Computed values

Föppl-structure Li$_{2}$O$_{2}$ by DFT (r2SCAN) => density 2.39 g/cm³, energy above competing phases -34 meV/atom, cohesive energy 3.74 eV/atom [observed: density 2.363 g/cm³ (hexagonal)]
B$_{2}$Co$_{2}$Y (I4/mmm) by DFT (r2SCAN) => density 6.46 g/cm³, energy above competing phases -48 meV/atom, cohesive energy 5.72 eV/atom, states at Fermi level 0.30 per eV per atom
BiO$_{6}$RuTi (P312) by DFT (r2SCAN) => density 6.63 g/cm³, energy above competing phases -3 meV/atom, cohesive energy 5.27 eV/atom
AlCuNi (P-3m1) by DFT (r2SCAN) => density 7.01 g/cm³, energy above competing phases 67 meV/atom, states at Fermi level 0.39 per eV per atom